DFT results

At the RPBE//r²SCAN+rVV10 level, the reaction Y* + 3 F* + HI(g) → Y vacancy + YF2I(g) + HF(g) at a top Y atom (originally bonded to 3 O and 3 F) on fluorinated bixbyite Y2O3(111) with 3.1 F/nm² (surface area of 1.94 nm² per cell) (remark: r2SCAN+rVV10 missed its lab check on which materials etch) shows an overall reaction energy per atom removed of 6.18 eV.
According to HSE06-D3(BJ)//r²SCAN+rVV10, the etch reaction HfF4(s) + 4 CH3COOH(g) → Hf(CH3COO)4(g) + 4 HF(g) of HfF4 bulk in C2/c (remark: only r2SCAN+rVV10 has a lab check's verdict) has an overall reaction energy per atom removed of 2.74 eV.
At the HSE06-D3(BJ)//r²SCAN+rVV10 level, the reaction Ga* + 3 F* + NH3(g) → Ga vacancy + GaF3(NH3)(g) at a top Ga atom (originally bonded to 5 F) on amorphous-state GaF3 (surface area of 1.39 nm² per cell) (remark: not checked against measurements; one site of one small amorphous model) shows an overall reaction energy per atom removed of 1.12 eV.
According to ωB97M-V//r²SCAN+rVV10, the etch reaction ZrF4(s) + 4 H2O(g) → Zr(OH)4(g) + 4 HF(g) of bulk ZrF4 in C2/c (remark: only r2SCAN+rVV10 has a lab check's verdict) has an overall reaction energy per atom removed of 4.85 eV.
According to RPBE//r²SCAN+rVV10, the etch reaction Ni(s) + PF3(g) → Ni(PF3)(g) of solid Ni in Fm-3m (remark: only r2SCAN+rVV10 has a lab check's verdict) has an overall reaction energy per atom removed of 2.36 eV.
At the RPBE//r²SCAN+rVV10 level, the reaction Pb* + 2 F* + TMEDA(g) → Pb vacancy + PbF2(TMEDA)(g) (TMEDA = tetramethylethylenediamine) at a top Pb atom (originally bonded to 7 F) on β-PbF2 (111) facet (surface area of 1.35 nm² per cell) (remark: not checked against measurements; the vacancy's form may be peculiar to r2SCAN+rVV10) shows an overall reaction energy per atom removed of 2.22 eV.
At the rev-vdW-DF2//r²SCAN+rVV10 level, the etch reaction BaF2(s) + 2 HCl(g) → BaCl2(g) + 2 HF(g) of BaF2 bulk in Fm-3m (remark: only r2SCAN+rVV10 has a lab check's verdict) shows an overall reaction energy per atom removed of 3.38 eV.
According to RPBE//r²SCAN+rVV10, the etch reaction LiF(s) + 2 CH3CN(g) → LiF(CH3CN)2(g) of LiF bulk in Fm-3m (remark: only r2SCAN+rVV10 has a lab check's verdict) has an overall reaction energy per atom removed of 1.10 eV.
According to HSE06-D3(BJ)//r²SCAN+rVV10, the etch reaction 1/2 Al2O3(s) + 3 HCl(g) + PEt3(g) → AlCl3(PEt3)(g) + 1.5 H2O(g) of Al2O3 bulk in R-3c (remark: only r2SCAN+rVV10 has a lab check's verdict) has an overall reaction energy per atom removed of -0.29 eV.
At the ωB97M-V//r²SCAN+rVV10 level, the reaction Sn* + 4 F* + CH3CN(g) → Sn vacancy + SnF4(CH3CN)(g) at a top Sn atom (originally bonded to 5 O and 1 F) on SnO2(110) (rutile, fluorinated, F coverage 9.3 nm⁻²) (surface area of 1.29 nm² per cell) (remark: not checked against measurements; sensitive to the slab's thickness) shows an overall reaction energy per atom removed of 5.18 eV.
According to r²SCAN+rVV10, the etch reaction SnF4(s) + 2 H2(g) → SnH2F2(g) + 2 HF(g) of SnF4 bulk in I4/mmm has an overall reaction energy per atom removed of 2.69 eV.
At the r²SCAN+rVV10 level, the reaction Hf* + 4 F* + 2 pyridine(g) → Hf vacancy + HfF4(py)2(g) (py = pyridine) at a top Hf atom (originally bonded to 6 F) on amorphous-state HfOF2 (surface area of 1.39 nm² per cell) (remark: not checked against measurements; one site of one small amorphous model) shows an overall reaction energy per atom removed of 0.67 eV.